With r2SCAN+rVV10, we obtain for the reaction Y-O-H* + GaMe3 → Y-O-GaMe2* + CH4 (next cycle's ligand exchange; following O-H* + YCp3 → O-Y(C5H5)2* + CpH and then O-Y(C5H5)2* + H2O → O-Y(C5H5)(OH)* + CpH and then O-Y(C5H5)(OH)* + H2O → O-Y(OH)2* + CpH; the grafted Y is bonded to three O and one OH of the surface) on OH-terminated α-cristobalite SiO$_{2}$(101) with 4.9 OH nm⁻² as single silanols (1.63 nm² supercell) (remark: not checked against measurements; a surface group had already gained or lost an atom, unlike in the equation; the starting fragment isn't quite the equation's) an adsorption energy prior to reaction (negative values indicate binding) of -1.48 eV, a final-state energy with the by-product desorbed, referenced to the isolated reactants of -1.48 eV, a reaction energy ΔE$_{r}$ before product desorption, referenced to the separated reactants of -1.58 eV and an E$_{des}$ of the gas-phase product of 0.09 eV. Calculations on the reaction O-H* + P(NMe2)3 → O-P(NMe2)2* + HNMe2 (first ligand exchange) on hydroxylated α-phase Al$_{2}$O$_{3}$(0001) at 15.3 bridging OH per nm² (1.37 nm² supercell) with RPBE//r2SCAN+rVV10 (remark: not checked against measurements) yield an adsorption energy prior to reaction (negative values indicate binding) of 0.26 eV, a final-state energy with the by-product desorbed, referenced to the isolated reactants of 0.56 eV, a reaction energy ΔE$_{r}$ before product desorption, referenced to the separated reactants of 0.67 eV and an E$_{des}$ of the gas-phase product of -0.11 eV.